Calculated properties

Ga4TeSeS2, two-dimensional (2D) nanosheet by HSE06 (remark: doubtful: it includes the strain energy of another functional's geometry) -> E$_{mix}$ (reference: Ga$_2$SeS and Ga$_2$TeS sheets of the same type) 8.438 meV/atom